Computed values

crystal, space group, functional, average volume per atom [Å³ per atom]
RbLiZnO2, I-4m2, r2SCAN+D3(BJ)-ATM, 13.8